We ran r²SCAN+SOC on Ag2Au6Ge (space group Cmmm, #65) and found that its volume is 17.8 Å³/atom.
When Al4Ga2PdLa (space group P4/mmm, #123) is calculated with PBEsol+SOC, the volume is 18.6 Å³/atom.
When SnGe2SSe5 (space group Cm, #8) is calculated with r²SCAN+D3(BJ), the volume is 23.6 Å³/atom.
When YCr2O6 (space group P-31m) is calculated with r²SCAN, the volume is 11.2 Å³/atom.